β-Si3N4(0001) with NH2 at 6.0 × 10¹⁴ cm⁻² and NH at 6.0 × 10¹⁴ cm⁻², reaction N-SiMe(NMe2)2* + NH3 → N-SiMe(NH2)(NMe2)* + HNMe2 (co-reactant's ligand exchange; following N-H* + SiMe(NMe2)3 → N-SiMe(NMe2)2* + HNMe2; the grafted Si is bonded to one NH of the surface), 1.50 nm² cell; r²SCAN+rVV10 (remark: charges from the smooth valence density); Bader charge of the reacting Si atom at the transition state: 3.01 e; Bader charge of the reacting H atom at the transition state: 0.50 e